Simulation summary

GdAgSi in P-62m, Y_Gd defect, 1 in 9 by GGA-PBEsol -> substitution energy E_sub -0.10 eV
SnGe3Si in Cm, In substituting for Ge (site 1 of 6), 1 in 18 by LDA (remark: doubtful: it includes the strain energy of another functional's geometry) -> substitution energy E_sub 0.49 eV
Hf3Zr2SSe9 in P3m1, Sb_Se defect (site 1 of 9), 1 in 36 by PET-OMat-S (machine-learned potential) (remark: doubtful: it includes the strain energy of another functional's geometry) -> substitution energy E_sub 2.39 eV
NbMo3S3Se5 in Cm, Te substituting for Se (site 3 of 5), 1 in 10 by LDA (remark: doubtful: it includes the strain energy of another functional's geometry) -> substitution energy E_sub 0.71 eV
La2Au4Ga3Si in C222, In_Au defect (site 1 of 3), 1 in 12 by r2SCAN+D4+SOC (remark: doubtful: it includes the strain energy of another functional's geometry) -> substitution energy E_sub 0.26 eV
epsilon-W2C, Sc_W defect, 1 in 18 by vdW-DF-C09 (remark: doubtful: it includes the strain energy of another functional's geometry) -> substitution energy E_sub -1.65 eV
Zr2V3Cr in R-3m, Na_Zr defect, 1 in 8 by r2SCAN+SOC -> substitution energy E_sub 3.56 eV
Y3ZrAs4 in Cmmm, P_As defect (next to 4 Y and 2 Zr), 1 in 16 by HSE06 -> substitution energy E_sub -0.15 eV
chalcopyrite CdGeP2, Sn_P defect, 1 in 16 by HSE06 (remark: doubtful: it includes the strain energy of another functional's geometry) -> substitution energy E_sub 1.69 eV
V3CrMn in C2/c, Re substituting for Mn, 1 in 6 by GGA-PBEsol -> substitution energy E_sub -0.04 eV
Ag2HgSnTe4 in I-42m, In_Hg defect, 1 in 4 by GGA-PBEsol (remark: doubtful) -> substitution energy E_sub -0.31 eV
KAs4O6Br in P6/mmm, Sn_As defect, 1 in 12 by SevenNet-l3i5 (machine-learned potential) -> substitution energy E_sub 0.27 eV
In3SbS6 in P2_1/m, Si_Sb defect, 1 in 4 by r²SCAN -> substitution energy E_sub 0.53 eV
Ta2Ni3 in P4/nmm, Hf_Ta defect (10-fold site), 1 in 16 by BEEF-vdW (remark: doubtful: it includes the strain energy of another functional's geometry) -> substitution energy E_sub -0.53 eV
wolframite-type MgMoO4, Ga_Mg defect, 1 in 4 by HSE06 (remark: doubtful: it includes the strain energy of another functional's geometry) -> substitution energy E_sub 2.93 eV
Ga4Al4PAs7 in R3, Sn_Al defect (site 2 of 2), 1 in 8 by MACE-MPA-0 (machine-learned potential) -> substitution energy E_sub 0.48 eV
CuAl2Se4 in P-42m, P_Se defect, 1 in 16 by HSE06 (remark: doubtful: a reported test of magnetic order or of stability may not show what is said of it) -> substitution energy E_sub 0.91 eV
TaMoN in P4/nmm, B_N defect, 1 in 8 by HSE06 (remark: doubtful) -> substitution energy E_sub 1.55 eV
TiTaWAl in F-43m, Sc_Ti defect, 1 in 8 by r2SCAN+SOC -> substitution energy E_sub 0.35 eV
YAg7Al5 in C2, Si_Al defect (next to 6 Ag and 4 Al), 1 in 10 by HSE06 -> substitution energy E_sub 0.78 eV
TaWMo14 in P4/mmm, Nb substituting for Mo (site 3 of 5), 1 in 28 by HSE06 -> substitution energy E_sub -0.46 eV
BaCu2O2 in I4_1/amd, As_O defect, 1 in 12 by GGA-PBEsol -> substitution energy E_sub 3.83 eV
Ca4MgAu in F-43m, Cu_Mg defect, 1 in 4 by r²SCAN -> substitution energy E_sub 0.68 eV
YZnSn in P63/mmc, As substituting for Sn, 1 in 12 by PET-OMAD-S (machine-learned potential) -> substitution energy E_sub -0.22 eV